Calculated properties

A surface O atom (bonded to 2 Ta, and to Al of the adsorbate; 2.2 Å below the adsorbate-free surface's top heavy atom) beside the adsorbed product of the step O-H* + O-AlMeCl* → (O)2AlCl* + CH4 (earlier: AlMe2Cl monomer binds at O-H and loses Me as CH4) on OH-terminated amorphous Ta2O5 (4.7 OH nm⁻²) (coverage 0.79 per nm²) was studied in r2SCAN+rVV10 (remark: one small patch, and a learned potential made the glass; the surface is metastable, as it has a lower form; the product may have lower forms), where its shortest O–Ta bond length equals 2.02 Å, its largest bonded O–Ta distance equals 2.18 Å and its length of the O-Al bond to the adsorbed species equals 1.79 Å.